DFT results

amorphous In-Ga-Zn oxide (In:Ga:Zn = 1:3:6), O atom (bonded to 1 In and 2 Ga; to 1 In, 2 Ga and 1 Zn without the defect; 2.93 Å from the defect) at an O vacancy with one H 4.2 Å away (charge -1; as H on metal; the missing O was bonded to 1 Ga and 3 Zn; the metals nearest to the vacant site are Zn at 1.4 Å, Zn at 1.4 Å, Zn at 1.6 Å, Zn at 3.4 Å and Zn at 3.4 Å) | HSE06 on r2SCAN geometries (remark: such values missed their lab check; a learned potential made the glass; metals trap two of the electrons, and in HSE06 such forms are almost never as stable as charge +1) | quadrupole coupling C_Q of ¹⁷O 4.01 MHz
amorphous In-Zn oxide (In:Zn = 5:1), O atom (bonded to 4 In; 3.19 Å from the defect) at an O vacancy (charge 0; the missing O was bonded to 3 In; nearest metals In at 1.7 Å, In at 1.8 Å, In at 2.1 Å, In at 3.5 Å and In at 3.8 Å) | LAK on r2SCAN geometries (remark: such values missed their lab check; a learned potential made the glass; it may ionize in a larger cell) | quadrupole coupling C_Q of ¹⁷O 1.72 MHz
amorphous phase of In-Ga-Zn-O with 2:3:1 cation stoichiometry, O atom (bonded to 1 In and 2 Ga; 3.58 Å from the defect) at interstitial H (charge +1; as a hydroxyl; nearest metals Ga at 2.4 Å, Ga at 2.7 Å, Ga at 2.7 Å, Ga at 3.4 Å and In at 3.5 Å) | LAK on r2SCAN geometries (remark: such values missed their lab check; a learned potential made the glass) | quadrupole coupling C_Q of ¹⁷O 4.80 MHz
amorphous In-Ga-Zn oxide (In:Ga:Zn = 3:1:2), O atom (bonded to 3 In and 1 Zn; 3.52 Å from the defect) at an O vacancy with one H 2.3 Å away (charge -1; as H on metal; the missing O was bonded to 3 In and 1 Ga; the metals nearest to the vacant site are Ga at 1.8 Å, In at 2.1 Å, In at 2.3 Å, In at 2.7 Å and Zn at 3.0 Å) | DFT-r2SCAN (remark: such values missed their lab check; a learned potential made the glass; the structure isn't a minimum in HSE06; it may ionize in a larger cell; metals trap two of the electrons, and in HSE06 such forms are almost never as stable as charge +1) | quadrupole coupling C_Q of ¹⁷O -3.37 MHz | field-gradient asymmetry η 0.05
amorphous Ga2O3, O atom (bonded to 3 Ga at 1.84 to 1.94 Å) (the highest in coupling of 3 such), defect-free, quenched sample 5 | r2SCAN with semicore states (remark: such values missed their lab check; a learned potential made the glass) | quadrupole coupling C_Q of ¹⁷O 4.43 MHz
amorphous Ga-Zn oxide (Ga:Zn = 1:1), O atom (bonded to 3 Ga; 2.80 Å from the defect) at an O vacancy holding one H (charge -1; as H on metal; the missing O was bonded to 1 Ga and 3 Zn; nearest metals Ga at 1.8 Å, Zn at 2.6 Å, Zn at 2.6 Å, Zn at 2.7 Å and Ga at 2.8 Å) | HSE06 on r2SCAN geometries (remark: such values missed their lab check; a learned potential made the glass; metals trap two of the electrons; includes a lasting rearrangement of the glass) | quadrupole coupling C_Q of ¹⁷O 6.05 MHz
amorphous phase of In-Ga-Zn-O with 3:2:1 cation stoichiometry, O atom (bonded to 3 In and 1 Ga; 3.97 Å from the defect) at interstitial H (charge -1; as a hydroxyl; nearest metals Ga at 2.3 Å, Zn at 2.6 Å, In at 2.7 Å, Ga at 2.7 Å and Ga at 3.0 Å) | LAK on r2SCAN geometries (remark: such values missed their lab check; a learned potential made the glass; it may ionize in a larger cell; metals trap two of the electrons, and in HSE06 such forms are almost never as stable as charge +1) | quadrupole coupling C_Q of ¹⁷O 2.74 MHz
amorphous ternary oxide containing gallium and zinc in a mole ratio of 1 to 5, O atom (bonded to 4 Zn; 3.55 Å from the defect) at interstitial H (charge -1; as H on metal; nearest metals Zn at 1.7 Å, Zn at 2.0 Å, Zn at 2.4 Å, Zn at 2.5 Å and Zn at 2.9 Å) | LAK on r2SCAN geometries (remark: such values missed their lab check; a learned potential made the glass; usually not the lowest form at this charge) | quadrupole coupling C_Q of ¹⁷O -1.86 MHz
amorphous In-Ga-Zn oxide (In:Ga:Zn = 2:1:2), O atom (bonded to 2 In and 1 Ga; 3.44 Å from the defect) at interstitial H (charge -1; as a hydroxyl; nearest metals Ga at 2.3 Å, Ga at 2.5 Å, Ga at 2.6 Å, Zn at 2.6 Å and In at 2.6 Å) | HSE06 on r2SCAN geometries (remark: such values missed their lab check; a learned potential made the glass; metals trap two of the electrons, and in HSE06 such forms are almost never as stable as charge +1; includes a lasting rearrangement of the glass) | quadrupole coupling C_Q of ¹⁷O 5.13 MHz
amorphous phase of In-Ga-Zn-O with 2:1:1 cation stoichiometry, O atom (bonded to 2 In and 1 Ga; 2.85 Å from the defect) at interstitial H (charge +1; as a hydroxyl; nearest metals Ga at 2.4 Å, Ga at 2.6 Å, Ga at 2.8 Å, In at 3.1 Å and Zn at 3.1 Å) | DFT-r2SCAN (remark: such values missed their lab check; a learned potential made the glass) | quadrupole coupling C_Q of ¹⁷O 5.54 MHz | field-gradient asymmetry η 0.58
amorphous ternary oxide containing indium and zinc in a mole ratio of 1 to 2, O atom (bonded to 1 In and 3 Zn at 1.92 to 2.28 Å), defect-free, melt-quenched sample 5 | r2SCAN with semicore states (remark: such values missed their lab check; a learned potential made the glass) | quadrupole coupling C_Q of ¹⁷O 4.23 MHz
amorphous ternary oxide containing indium and zinc in a mole ratio of 1 to 5, O atom (bonded to 4 Zn; 2.79 Å from the defect) at two interstitial H from a split H2 (charge 0; as one H on metal and a hydroxyl; the metals nearest to either H are Zn at 1.6 Å, Zn at 2.4 Å, Zn at 2.5 Å, In at 2.6 Å and In at 2.7 Å) | HSE06 on r2SCAN geometries (remark: such values missed their lab check; a learned potential made the glass; includes a lasting rearrangement of the glass) | quadrupole coupling C_Q of ¹⁷O -0.78 MHz